Calculations on AlNiCo (Cm) (+2% (001) biaxial strain, out-of-plane dimension fixed) with DFT-PBE yield a total magnetic moment per atom of 0.29 μ_B/atom.
With HSE03, we obtain for FeBr3 (R-3) (biaxially strained by +1.2% in the (0001) plane) a total magnetic moment per atom of 0.00 μ_B/atom.
Calculations on PtMn3C (P-4m2) with DFT-r2SCAN yield a total magnetic moment per atom of 0.00 μ_B/atom.
Calculations on Ni11CoY2P7 (Pm) with DFT-PBE yield a total magnetic moment per atom of 0.00 μ_B/atom.